Computed values

[BEEF-vdW] open-framework Si (Si24), uniaxially strained by +1.6% along [010], zero transverse strain: softest optical mode frequency at q = 0 (negative if unstable) = 56.65 cm⁻¹
[N12] TaVO4 (space group F222) (remark: not the ground state): average volume per atom = 12 Å³/atom
[DFT (PBEsol)] TlIn4IBr4 (space group Imm2): average volume per atom = 35 Å³/atom
[PET-OMAD-S (machine-learned potential)] AlB2N3 (space group Imm2), uniaxial strain ε = -1.5% along [010]: energy relative to the unstrained structure = 2.843 meV per atom, applied uniaxial stress (σ > 0 for tension) = -8.536 GPa
[PET-MAD-S 1.6 (machine-learned potential)] SnSr6S8 (space group Fm-3m): average volume per atom = 28 Å³/atom
[HSE12s] CoLa2Ba (space group R3m): average volume per atom = 38 Å³/atom
[GFN1-xTB (tight binding)] AlGa2As3 (space group P3m1) (remark: without LO-TO splitting): highest-frequency Γ mode without LO–TO splitting = 344 cm⁻¹
[HSE06 hybrid DFT] InNi5 (space group P-62m), at the lattice parameters of Cu5In (remark: doubtful: the cell isn't fully relaxed): DOS near EF (about ±0.2 eV) = 0.370 states/eV per atom, spin polarization near the Fermi level = -31.88 %, largest atomic spin magnetic moment = 0.916 μB
[DD-PBE0] CdSiF6 (space group R-3): calculated band gap Eg = 11.4 eV
[DFT (PBEsol)] AcSr2NaTe2Se2 (space group P2/m), uniaxial strain ε = +2% along [010]: calculated Eg (direct) = 1.180 eV
[PET-MAD-S 1.6 (machine-learned potential)] CuTaTiC (space group R3m): softest optical mode frequency at q = 0 (negative if unstable) = 114.7 cm⁻¹
[r²SCAN+D3(BJ)-ATM] VAlO4 (space group F-43m): heat of formation = -2.8 eV atom⁻¹
[DFT (PBEsol)] ReTi2V9 (space group Cmmm), under biaxial strain of +3% in the (010) plane: softest optical mode frequency at q = 0 (negative if unstable) = 121.7 cm⁻¹
[PET-OMAD-S (machine-learned potential)] Ir2NbTaLa (space group I-4m2): isotropic shear modulus μ (Hill approximation) = 46.24 GPa, Hill Young's modulus EH = 126.3 GPa, C11 = 241.9 GPa, C12 = 148.1 GPa, C13 = 108.8 GPa, C33 = 212.1 GPa
[r2SCAN meta-GGA] La4Ni4As2SbP (space group Imm2): average volume per atom = 21 Å³/atom
[rVV10] ReTiMo2Te8 (space group Pmm2): heat of formation = -0.1 eV atom⁻¹